Compound & Symmetry & Case & Theory & Remark & Result \\
\hline
ZrPt$_{2}$SSe$_{5}$ & P3m1, trigonal & +1.5% strain applied along the [0001] axis & r2SCAN+D3(BJ) & - & lowest q = 0 optical phonon frequency ν$_{opt}$ (minus sign if imaginary) 22.86 cm⁻¹ \\
CrRh4 & I4/m & +0.5% uniaxial strain along [100] & PBEsol & - & lowest q = 0 optical phonon frequency ν$_{opt}$ (minus sign if imaginary) 163.2 cm⁻¹ \\
ordered YTlS$_{0.5}$Se$_{1.5}$ & P3m1, trigonal & - & PET-OMAD-S (machine-learned potential) & - & lowest q = 0 optical phonon frequency ν$_{opt}$ (minus sign if imaginary) 33.43 cm⁻¹ \\
AuZr3N & Pm-3m & - & r2SCAN & - & lowest q = 0 optical phonon frequency ν$_{opt}$ (minus sign if imaginary) 84.87 cm⁻¹ \\
InSbS3 & Cmc21 & - & rVV10 & - & lowest q = 0 optical phonon frequency ν$_{opt}$ (minus sign if imaginary) 21.18 cm⁻¹ \\
Ti$_{2}$Zn & P6$_{3}$/mmc, hexagonal & - & PBEsol & - & lowest q = 0 optical phonon frequency ν$_{opt}$ (minus sign if imaginary) 43.67 cm⁻¹ \\
CdLaPt$_{2}$Al$_{2}$ & P-3m1, trigonal & - & SevenNet-l3i5 (machine-learned potential) & - & lowest q = 0 optical phonon frequency ν$_{opt}$ (minus sign if imaginary) 66.12 cm⁻¹ \\
SrB$_{2}$Te$_{4}$ & Cccm, orthorhombic & - & PBEsol & - & lowest q = 0 optical phonon frequency ν$_{opt}$ (minus sign if imaginary) 39.13 cm⁻¹; mean phonon thermal conductivity κ$_{ph}$ at a temperature of 300 K 2.479 W/m-K; direction-averaged lattice contribution to the thermal conductivity at room temperature with every element isotopically pure 2.584 W/m-K \\
ordered Si$_{0.5}$Ge$_{0.5}$ & P6$_{3}$mc, hexagonal & - & r2SCAN & - & lowest q = 0 optical phonon frequency ν$_{opt}$ (minus sign if imaginary) 43.62 cm⁻¹ \\
InGaSb2 & P-4m2 & - & SOGGA & - & lowest q = 0 optical phonon frequency ν$_{opt}$ (minus sign if imaginary) 32.27 cm⁻¹ \\
TaCo$_{2}$P$_{2}$ & P-3m1, trigonal & - & HSE06 & - & lowest q = 0 optical phonon frequency ν$_{opt}$ (minus sign if imaginary) 157.3 cm⁻¹ \\
MnFe$_{2}$CuN & P4/mmm, tetragonal & - & PBEsol & - & lowest q = 0 optical phonon frequency ν$_{opt}$ (minus sign if imaginary) 126.0 cm⁻¹ \\
Ca$_{2}$Co$_{3}$Au & R-3m, rhombohedral & - & CHGNet 0.3.0 (machine-learned potential) & - & lowest q = 0 optical phonon frequency ν$_{opt}$ (minus sign if imaginary) -34.29 cm⁻¹ \\
CoNi$_{2}$Ga & P4/mmm, tetragonal & -3% strain applied along the [001] axis & HSEsol & - & lowest q = 0 optical phonon frequency ν$_{opt}$ (minus sign if imaginary) 171.4 cm⁻¹ \\
fluorite-type PtAl$_{2}$ & Fm-3m, cubic & -2.4% strain applied along the [001] axis & PET-OMAD-S (machine-learned potential) & - & lowest q = 0 optical phonon frequency ν$_{opt}$ (minus sign if imaginary) 240.8 cm⁻¹ \\
CsIBr$_{6}$ & R-3m, rhombohedral & - & SevenNet-l3i5 (machine-learned potential) & - & lowest q = 0 optical phonon frequency ν$_{opt}$ (minus sign if imaginary) 17.90 cm⁻¹ \\
layered LiNbO$_{2}$ & - & +1% (10-10) biaxial strain & PET-OMat-S+D3(BJ) (machine-learned potential) & - & lowest q = 0 optical phonon frequency ν$_{opt}$ (minus sign if imaginary) 63.13 cm⁻¹ \\
AlYGaSn & Pmmm, orthorhombic & - & MACE-MPA-0 (machine-learned potential) & - & lowest q = 0 optical phonon frequency ν$_{opt}$ (minus sign if imaginary) 50.38 cm⁻¹ \\
TiPt$_{2}$S$_{3}$Se$_{3}$ & P3m1, trigonal & (0001) plane strained biaxially by -4.5%, remaining dimensions unchanged & r2SCAN+D3(BJ) & - & lowest q = 0 optical phonon frequency ν$_{opt}$ (minus sign if imaginary) 24.65 cm⁻¹ \\
CaCdAgIn & F-43m & - & PBEsol & - & lowest q = 0 optical phonon frequency ν$_{opt}$ (minus sign if imaginary) 76.08 cm⁻¹ \\
BeAg2GeS4 & I-42m & - & LDA & - & lowest q = 0 optical phonon frequency ν$_{opt}$ (minus sign if imaginary) 56.20 cm⁻¹ \\
NbCoPdSi$_{2}$ & I-4m2, tetragonal & - & PET-OMat-S (machine-learned potential) & - & lowest q = 0 optical phonon frequency ν$_{opt}$ (minus sign if imaginary) 116.0 cm⁻¹ \\
In4Ga2Sb3As3 & P3m1 & - & PBEsol & metallic, and in good metals electrons carry most of the heat; the lattice part leaves out scattering by electrons, so may be too high & lowest q = 0 optical phonon frequency ν$_{opt}$ (minus sign if imaginary) 24.37 cm⁻¹; mean phonon thermal conductivity κ$_{ph}$ at a temperature of 300 K 7.636 W/m-K; κ$_{L}$ perpendicular to c at room temperature 8.386 W/m-K; direction-averaged lattice contribution to the thermal conductivity at room temperature with every element isotopically pure 7.670 W/m-K \\
ordered SiS$_{0.5}$Te$_{0.5}$Se & Cm, monoclinic & - & rVV10 & - & lowest q = 0 optical phonon frequency ν$_{opt}$ (minus sign if imaginary) 53.39 cm⁻¹ \\